Computed values

Within DFT (r2SCAN), Mn3Zn2Ge5 (Amm2, #38) is found to have a theoretical bandgap energy of 0.00 eV.
Within hybrid DFT (HSE06), Mg2InRuO6 (R3, #146) is found to have a theoretical bandgap energy of 2.70 eV.
Within an optimally tuned hybrid with spin-orbit coupling, Na3CdOF3 (P4/mmm, #123) is found to have a theoretical bandgap energy of 3.30 eV.
Cu20Fe2O13 (C2) was studied in hybrid DFT (HSE06), where its theoretical bandgap energy equals 2.02 eV.